Calculated properties

Formula  Space group  System  Functional  Result  experiment
BiW  P6_3/m, #176  -  r2SCAN+rVV10  ρ 12.40 g/cm3; E_compound − E_competing phases 552 meV atom⁻¹; cohesive energy 4.92 eV/atom; total density of states (TDOS) at EF 0.80 per eV per atom  -
Sn3InLiCs4  Cc, #9  -  r2SCAN  ρ 4.18 g/cm3; E_compound − E_competing phases -12 meV atom⁻¹; cohesive energy 2.20 eV/atom  -
InY4N5  P2/m, #10  -  r2SCAN  ρ 6.04 g/cm3; E_compound − E_competing phases 52 meV atom⁻¹; cohesive energy 5.82 eV/atom  -
InSnGeN3  P63  no spin  r2SCAN+rVV10  ρ 5.63 g/cm3; cohesive energy 4.16 eV/atom  -
Mn2Mg3N4  C2/m, #12  -  r2SCAN  ρ 4.15 g/cm3; E_compound − E_competing phases 24 meV atom⁻¹; cohesive energy 4.22 eV/atom  -
Mn3NiMg4O8  R-3m, #166  -  r2SCAN+U  ρ 4.69 g/cm3; E_compound − E_competing phases 31 meV atom⁻¹  -
In5Se  P321, #150  treated as non-magnetic  r2SCAN+rVV10  ρ 6.63 g/cm3; cohesive energy 2.83 eV/atom; total density of states (TDOS) at EF 0.331 per eV per atom  -
Rh3CoO6  R3, #146  -  r2SCAN  ρ 7.67 g/cm3; cohesive energy 4.79 eV/atom  -
MoZrO4  P-42_1m, #113  -  r2SCAN  ρ 5.81 g/cm3; E_compound − E_competing phases 61 meV atom⁻¹; cohesive energy 6.65 eV/atom; total density of states (TDOS) at EF 0.06 per eV per atom  -
Bi3Pd5Sc2  Pc, #7  -  r2SCAN+rVV10  ρ 9.98 g/cm3; E_compound − E_competing phases 77 meV atom⁻¹; cohesive energy 4.45 eV/atom; total density of states (TDOS) at EF 0.37 per eV per atom  -
CrSc2ZnO6  P2_1/c, #14  -  r2SCAN+U  ρ 4.58 g/cm3; E_compound − E_competing phases 79 meV atom⁻¹  -
Mg3RuO5  Cmc21  -  r2SCAN  ρ 4.74 g/cm3; E_compound − E_competing phases 92 meV atom⁻¹; cohesive energy 5.14 eV/atom  -
NaLiB4O7  Fdd2  -  r2SCAN  ρ 2.57 g/cm3; E_compound − E_competing phases -10 meV atom⁻¹; cohesive energy 6.21 eV/atom  density 2.563 g/cm³ (calculated from X-ray cell, X-ray diffraction)
Fe2SnGe  R-3m  -  r2SCAN  ρ 7.22 g/cm3; E_compound − E_competing phases 302 meV atom⁻¹; cohesive energy 3.87 eV/atom; total density of states (TDOS) at EF 0.37 per eV per atom  -
B2 ZnRh  -  -  r2SCAN  ρ 10.50 g/cm3; cohesive energy 3.89 eV/atom; total density of states (TDOS) at EF 0.467 per eV per atom  -
V2PdMgO6  P-1, #2  -  r2SCAN+U  ρ 4.79 g/cm3; E_compound − E_competing phases 246 meV atom⁻¹  -